Calculated properties

[transition-state theory on r2SCAN+rVV10] silanol-terminated SiO2(101) in the α-cristobalite structure, αOH = 4.9 OH/nm² (single silanols only), reaction O-GeH3* + O3 → O-GeH2(OOOH)* (oxidant's insertion; following O-H* + Ge2H6 → O-GeH3* + GeH4; the grafted Ge is bonded to one O of the surface; GeH3 = germyl), 1.63 nm² cell (remark: not checked against measurements; one determinant describes ozone poorly): log10 of the surface reaction rate constant in s⁻¹, starting from the adsorbed state, at 300 °C = 10.3, log10 of the surface reaction rate constant in s⁻¹, starting from the adsorbed state, at 400 °C = 10.5
[r2SCAN+rVV10] polar orthorhombic (Pca21) Hf0.5Zr0.5O2 with Mg on 6.25% of the cation sites and compensating vacancies on 3.12% of the O sites, (001) film at 0% biaxial strain, one quasi-random Hf15Zr15Mg2O62 cell, uniform polarization reversal with oxygen crossing the cation planes, through Pbcm (remark: this method missed its lab check; real films switch at far lower fields): intrinsic coercive field from the maximum slope of the switching path, forward = 20.7 MV/cm, Ec (intrinsic, max. path slope, backward) = 14.2 MV/cm
[r2SCAN molecular dynamics] amorphous InGaZnO4 slab, bare before O was replaced by 2 F at 3.4 per nm², recoil ejection of ZnF from the surface, kick along the outward normal to the group ZnF as a whole with ligands that it shared with its neighbours, which has 2 Zn-O, 2 Zn-F and 1 F-Ga bonds to the surface and whose Zn lies 1.20 Å below the highest atom, 1.16 nm² cell at 0 K, one trajectory after a recoil of 7.585 eV, the departing fragment being the kicked atoms with any ligands that hung on them, less any that have broken away (remark: may be off, as the trajectory didn't conserve energy well; a learned potential made the glass): spin moment integrated in the departing fragment's atomic spheres at 14.04 fs = 0.00 μ_B, spin moment integrated in the departing fragment's atomic spheres at 28.33 fs = 0.00 μ_B, spin moment integrated in the departing fragment's atomic spheres at 44.14 fs = 0.00 μ_B, spin moment integrated in the departing fragment's atomic spheres at 64.76 fs = 0.00 μ_B, spin moment integrated in the departing fragment's atomic spheres at 88.76 fs = 0.00 μ_B, spin moment integrated in the departing fragment's atomic spheres at 115.76 fs = 0.00 μ_B
[PBEsol (partly with r2SCAN force constants) + T-matrix and Boltzmann transport] α-Al2O3, phosphorus interstitial (P(i)), charge -1, no free-carrier scattering, averaged over directions (remark: the same calculation in r2SCAN missed its lab check on dopants that give free carriers; the defect's scattering is probably a little low): κ_lat(300 K) at a defect concentration of 1×10¹⁷ cm⁻³ = 36.4 W/(m K), lattice thermal conductivity (LTC) with 1 × 10^18 defects/cm^3 at T = 300 K = 36.2 W/(m K), 300 K lattice thermal conductivity at a defect density of 1E19 cm-3 = 33.8 W/(m K), lattice thermal conductivity κL (300 K, 1e20 defects/cm³) = 23.2 W/(m K), κL at 300 K with 1 × 10²¹ defects/cm³ = 10.4 W/(m K)
[HSE06 (partly with r2SCAN force constants) + T-matrix] ZnO, nitrogen interstitial (N(i)), charge +1, 2 unpaired electrons (remark: not checked against measurements; the defect's scattering is probably a little low; a charged defect's resonance can depend on the cell's size; leaves out scattering by the defect's spin or reorientation; from a small supercell, whose images affect the defect strongly): lowest resonant phonon-scattering frequency, sharp or broad, from the scattering phase shifts = 2.6 THz
[DLPNO-CCSD(T)/CBS//B3LYP-D4 plus ωB97M-V/SMD solvation] the aqueous reaction Si(CH3)2(OSiH3)(CH=CH2) + HF → SiF(CH3)2(CH=CH2) + SiH3(OH), undissociated molecules at 1 mol/L in pure water, no explicit solvent (remark: checked against only a few measurements; the continuum hydrates HF too weakly): reaction free energy at 25 °C = -32.7 kJ/mol
[r2SCAN+rVV10] tetragonal SrTiO3(001) (TiO2 termination), clean at the outset, carrying 14.9 adsorbed HCl per nm², 1.21 nm² cell (remark: a rebuilt layer, which a real surface needn't reach): mean net atomic charge (Bader) of added H with 1 O neighbours = 0.61 e, mean H-O bond length for added hydrogen bonded to 1 O = 0.984 Å
[HSE06] SiO2 on GaN(1-100), O atom (bonded to 3 Si at 1.79 to 1.85 Å; 4.3 Å from the defect's centre; 4.5 Å into the amorphous SiO2 from the interface) at an O vacancy (charge +2; 5.5 Å into the amorphous SiO2 from the interface) in a stack (remark: one small model of the interface): ground-state intrinsic atomic orbital charge q_IAO of O = -0.85 e
[RPBE//r2SCAN+rVV10] (100)-oriented Si0.5Ge0.5 with a 2×1 surface whose dimer atoms each carry one H, etch step (*Ge)(*Si)(*SiH)GeH + F2(g) → (*Si)(*SiH)GeHF + *GeF (F2 breaking the Ge-Ge back bond), at the Ge that starts bonded to H at 1.54, Si at 2.40, Si at 2.46 and Ge at 2.44 Å, whose 2.44 Å bond breaks, 1.22 nm² cell (remark: not checked against measurements; one random arrangement of the alloy): energy of the product state with respect to the non-interacting reactants = -4.68 eV
[r2SCAN on r2SCAN+rVV10 geometries] amorphous MgSiO3, one He atom, at one cell's lowest site, centred 2.37 Å from the nearest atom of the undisturbed glass, closest contact He to O 2.48 Å (remark: not checked against measurements; a learned potential made the glass): solution energy (relative to the free gas, negative if bound) = 0.15 eV
[r2SCAN] vacancy-compensated Pr-doped ZrO2 (monoclinic, P21/c) with 18.8% Pr on cation sites and 4.69% vacancies on O sites, stress-free, one quasi-random Zr26Pr6O61 cell: tr(ε^S)/3 (static, relative) = 21.2, minimum principal value of the static relative permittivity tensor at fixed strain = 18.6, intermediate principal value of the clamped static dielectric tensor = 21.7, largest principal static εr at constant strain = 23.5
[r2SCAN-D4/SMD//B3LYP-D4] Si-N bond scission by aqueous HF in Si(OH)3-NH2 (a model cluster for Si3N4), 2 further explicit waters, etchant at 1 mol/L, associative path (remark: this method missed its lab check): G(reactant complex) − G(separated reactants) at 25 °C = -11.8 kJ/mol, ΔG of TS1 for Si-F bond formation at 25 °C with respect to the separate reactants = 6.1 kJ/mol, free energy ΔG of the reaction intermediate referenced to infinitely separated reactants (adduct, 25 °C) = -52.6 kJ/mol, ΔG_TS2 relative to the free reactants (Si-N breaking, T = 25 °C) = -29.4 kJ/mol, free energy of the product complex with respect to the isolated reactants at 25 °C = -65.9 kJ/mol
[r2SCAN+rVV10 with HSE06 band edges] rhombohedral Sb2Te3 in R-3m, barium at the antimony position (BaSb), in the growth that favours it most, with chemical potentials relative to the elements of -4 eV for Ba and 0 eV for Sb (remark: an unsure finite-size correction; not checked against measurements): formation energy E_f of the defect with charge -1 for a Fermi level at the top of the valence band = 1.11 eV, formation energy with the Fermi level at midgap = 0.89 eV
[rev-vdW-DF2] the reaction C2H2* → CHC* + H* on Al-terminated D023-ZrAl3(110) (remark: not checked against measurements): ΔE of reaction with adsorbates at infinite separation = 0.80 eV
[transition-state theory with Eckart tunneling on PBE0-D3(BJ)//ωB97X-D3(BJ)] gas-phase abstraction from Ga(CH3)3 by CF3 to form Ga(CH2)(CH3)2 and CHF3: log₁₀[k∞(100 °C)/(cm³ molec⁻¹ s⁻¹)] = -16.0, log₁₀[k∞(200 °C)/(cm³ molec⁻¹ s⁻¹)] = -15.5, log₁₀[k∞(300 °C)/(cm³ molec⁻¹ s⁻¹)] = -15.2, log₁₀[k∞(400 °C)/(cm³ molec⁻¹ s⁻¹)] = -14.9
[LAK on r2SCAN geometries] amorphous In-Zn oxide (In:Zn = 1:5), In atom (bonded to 5 O; 3.38 Å from the defect) at an O vacancy holding two H (charge 0; as two H on metals; the missing O was bonded to 4 Zn; nearest metals Zn at 1.9 Å, Zn at 1.9 Å, Zn at 2.3 Å, Zn at 2.4 Å and Zn at 3.1 Å) (remark: such values missed their lab check, which had only other elements; a learned potential made the glass): C_Q (e²qQ/h) of ¹¹⁵In = -153 MHz